{"compound": "amorphous In36Zn36Sn28 oxide", "method": "r2SCAN with HSE06's shift", "remark": "a learned potential made the glass", "refractive index at a wavelength of 633 nm": 2.106}
{"compound": "amorphous N54Si46 at 3.144 g/cm³", "method": "r2SCAN with HSE06's shift", "remark": "a learned potential made the glass; this method failed a lab check: refractive index", "refractive index at a wavelength of 633 nm": 2.340}
{"compound": "amorphous SiBN:H (30 at.% Si, 7 at.% B, 31 at.% N and 32 at.% H, 2.419 g/cm3)", "method": "r2SCAN with HSE06's shift", "remark": "a learned potential made the glass; this method failed a lab check: refractive index", "refractive index at a wavelength of 633 nm": 2.124}
{"compound": "amorphous SiB₁.₇₅C₁.₅N₀.₇₅ (2.971 g/cm3)", "method": "r2SCAN with HSE06's shift", "remark": "a learned potential made the glass; this method failed a lab check: refractive index", "refractive index at a wavelength of 633 nm": 2.875}
{"compound": "amorphous SiC₀.₆₇₃N₀.₃₆₇ (2.847 g/cm3)", "method": "r2SCAN with HSE06's shift", "remark": "a learned potential made the glass; this method failed a lab check: refractive index", "refractive index at a wavelength of 633 nm": 2.649}
{"compound": "amorphous BN (2.370 g/cm3)", "method": "r2SCAN with HSE06's shift", "remark": "a learned potential made the glass; this method failed a lab check: refractive index", "refractive index at a wavelength of 633 nm": 2.045}
{"compound": "amorphous Ga₃₂.₁Hf₆.₆O₆₁.₃", "method": "r2SCAN with HSE06's shift", "remark": "a learned potential made the glass", "refractive index at a wavelength of 633 nm": 1.912}
{"compound": "amorphous silicon-carbon-oxygen-hydrogen (14 at.% Si, 30 at.% C, 6 at.% O and 50 at.% H, 2.098 g/cm3)", "method": "r2SCAN with HSE06's shift", "remark": "a learned potential made the glass; this method failed a lab check: refractive index", "refractive index at a wavelength of 633 nm": 1.978}